{"formula": "orthorhombic BiInSb₂S₆", "sg": "Imm2", "xc": "HSE06 hybrid DFT", "mean atomic volume [Å³/atom]": 23.6}
{"formula": "orthorhombic B₃As₂Sb", "sg": "Imm2", "case": "(010)-plane biaxial strain: -1.2%", "xc": "PET-OMat-S (machine-learned potential)", "mean atomic volume [Å³/atom]": 15.1}
{"formula": "rhombohedral Sc₂SiGeSe₆", "sg": "R3", "xc": "PET-OMAD-S+D3(BJ) (machine-learned potential)", "mean atomic volume [Å³/atom]": 22.3}
{"formula": "YNiGe2", "sg": "R-3m", "xc": "r2SCAN meta-GGA", "mean atomic volume [Å³/atom]": 17.7}
{"formula": "tetragonal BaCuInSi₂", "sg": "I4̄m2", "xc": "vdW-DF3-opt1", "mean atomic volume [Å³/atom]": 21.3}
{"formula": "Ba3Mg3AsP2H3", "sg": "R3", "xc": "r2SCAN meta-GGA", "mean atomic volume [Å³/atom]": 21.7}
{"formula": "hexagonal Mg₃Zr", "sg": "P6̄m2", "xc": "DFT-LDA", "mean atomic volume [Å³/atom]": 20.9}
{"formula": "orthorhombic Ca₂BeSbBi", "sg": "Cmc2₁", "xc": "r2SCAN meta-GGA", "mean atomic volume [Å³/atom]": 27.4}
{"formula": "rhombohedral Sc₂C (discandium carbide)", "sg": "R3̄m", "xc": "r2SCAN meta-GGA", "mean atomic volume [Å³/atom]": 17.7}
{"formula": "Mg2AsP7", "sg": "P1", "xc": "PET-MAD-S 1.6+D3(BJ) (machine-learned potential)", "mean atomic volume [Å³/atom]": 19.7}
{"formula": "monoclinic Ag₂CdGeTe₂Se₂", "sg": "C2", "xc": "HSE06 hybrid DFT", "mean atomic volume [Å³/atom]": 29.4}
{"formula": "rhombohedral In₃Al₂P₃Sb₂", "sg": "R3m", "xc": "PET-OMat-S+D3(BJ) (machine-learned potential)", "mean atomic volume [Å³/atom]": 26.8}